Simulation summary

| Formula | Symmetry | System | Theory | Result |
|---|---|---|---|---|
| MgHgSn₂As₄ | I4̄, no. 82 | C at the As position (C_As) | DD-RSH-CAM | trap level Et − Ev (0/-) 0.01 eV; trap depth Ec − Et (0/-) 0.49 eV |
| (101)-oriented Nb₅Si₃ surface | I4/mcm, no. 140 | outermost layer half a layer of Nb, subsurface Si | r2SCAN | WF 3.97 eV |